formula  symmetry  system  method  mean density of states in a window of roughly ±0.4 eV centred on EF [states/eV per atom]
trigonal RuTiP  P31m  sulfur atom occupying a phosphorus lattice site (next to 6 Ru and 3 Ti), 1 in every 9 substituted  HSE06  0.388
tetragonal ScY2MgC  P4/mmm  neutral carbon monovacancy, 30-atom supercell  TM  0.895
orthorhombic Pd5Ag3  Imm2  -  r²SCAN+D3(BJ)-ATM  0.836
Hf3ZrC2Te2  P3m1  -  r2SCAN  0.227